{"formula": "tetragonal MoZr3", "sg": "#123", "xc": "r2SCAN meta-GGA", "zirconium 4d density of states at the Fermi energy per eV per zirconium atom": 1.12, "molybdenum 4d density of states at the Fermi energy per eV per molybdenum atom": 1.58}
{"formula": "monoclinic Ga2PdSc2", "sg": "#12", "xc": "r2SCAN meta-GGA", "scandium 3d density of states at the Fermi energy per eV per scandium atom": 0.72, "palladium 4d density of states at the Fermi energy per eV per palladium atom": 0.18, "gallium 4s density of states at the Fermi energy per eV per gallium atom": 0.021, "gallium 4p density of states at the Fermi energy per eV per gallium atom": 0.40}